formula	space group	case	theory	remark	result
am-Ga2O3	-	Ga atom (bonded to 4 O at 1.84 to 1.91 Å), quenched structure 7, no defects	DFT-r2SCAN	such values missed their lab check; a learned potential made the glass	⁷¹Ga quadrupole coupling C_Q (eQV_zz/h) 18.1 MHz; EFG asymmetry parameter η 0.78
hydroxyl-covered (0001) face of alpha-Al2O3 with 15.3 bridged OH groups/nm²	-	band of the O-H stretch of weakly hydrogen-bonded OH bonded to two Al (one mode per cell) at the reacting site after the step O-H* + Hf(MeCp)2Me(OMe) → O-Hf(MeCp)2(OMe)* + CH4, A_cell = 1.4 nm²	r2SCAN+rVV10	such values missed their lab check in r2SCAN+rVV10; the product may have lower forms	wave number (harmonic) 3798 cm^-1; harmonic band position after H → D exchange 2762 cm^-1
nitrogen substituting for oxygen near the interface of amorphous HfO2 on amorphous InGaZn4O7	-	distance to interface 2 = 0.7 Å, in a-HfO2, Hf coordination number 3	DFT-r2SCAN	one site in one model; shallow levels aren't counted; the defect moves or rebonds away from this site; includes a wider rearrangement of the stack; a more oxidized form may be more stable; its depth differs with its charge	thermodynamically stable charge state with EF at the valence band maximum of amorphous InGaZn4O7 5 e; equilibrium charge state at EF = EC in a-InGaZn4O7 4 e
wurtzite ZnO alloyed with Ca at 41.7% of the cation sites	-	zero external stress, random alloy modelled by one Zn28Ca20O48 SQS	r2SCAN+rVV10	-	mean internal coordinate u 0.4182
luzonite Ga3AlAs4	P-43m, No. 215	titanium substitutional on gallium (TiGa), ordered alloy	r2SCAN with HSE06 band edges	this method missed its lab check on levels	ZPL energy for electron capture by the +1 charge state 1.03 eV; structural relaxation energy after a defect of charge +1 captures an electron 0.10 eV; free-to-bound emission linewidth at 300 K (electron capture in charge state +1) 0.17 eV
the reaction CH3* → CH2* + H* on Si-terminated NiSi2(111) precovered with 3.5 CH3 per nm²	-	1.15 nm² cell	rev-vdW-DF2	-	transition-state C–H bond length for the bond being broken 1.72 Å; magnitude of the imaginary vibrational wavenumber at the saddle point, slab kept rigid 718 cm^-1; Q_ads^TS (Bader, net) -1.02 e; ZPE correction to the forward barrier -0.15 eV
RuSi	Pm-3m, No. 221	free-standing (110) nanofilm (thickness 2.27 nm), thickness of 11 atomic planes	RPBE on rescaled r2SCAN geometries	not checked against measurements	excess energy with respect to bulk at 0 K 0.099 eV per atom; excess energy normalized by the nominal surface area at 0 K 1.42 J m-2
gaseous HfC17H35NO5 in the saturated vapor over solid Hf2(C8H14NO2)2(OiPr)6 (C8H14NO2 has SMILES COCCN=C(C)C=C(C)[O-])	-	molecular crystal, space group P-1, 1 formula unit per primitive cell, hypothetical packing copied from the Zr analogue	r2SCAN-D4//rev-vdW-DF2	the same calculation in rev-vdW-DF2 missed its lab check on differences between like compounds; melting and decomposition are ignored; this method overstates metal-organics' vapor pressures, on average over tenfold	amount fraction at the temperature at which the equilibrium vapour pressure is 1 Torr 0.86